bare TiN(100) vs. amorphous SiO2 (4.1 OH nm⁻²), initial uptake of (benzene)(1,3-cyclohexadiene)ruthenium after the inhibitor (dimethylamino)trimethylsilane (100 Pa; a full layer wherever it stays), 10 Pa precursor partial pressure
functional: transition-state theory on rev-vdW-DF2//r²SCAN+rVV10 (no better than guessing on published processes)
remark: this method missed its lab check on sticking probabilities; first steps on ideal surfaces, not a film's selectivity; one patch of a glass that a learned potential made; the limits are for a further step that takes 1 s or no time; the slab has a lower form; this approach missed its lab check on selectivity; uptake on SiO2 is rough; uptake on TiN(100) may be too high
lower limit of log10 of the uptake rate on TiN(100) over that on SiO2 (150 °C): 41.9
lower limit of log10 of the uptake rate on TiN(100) over that on SiO2 (250 °C): 34.9
upper limit of log10 of the uptake rate on TiN(100) over that on SiO2 (150 °C): 51.6
upper limit of log10 of the uptake rate on TiN(100) over that on SiO2 (250 °C): 45.4